First-principles data

Ti4Al3Si5 [#8]; AM05 (remark: doubtful: it includes the strain energy of another functional's geometry); energy of mixing from TiSi2 and TiAl2 in the Cmcm structure -6.265 meV/atom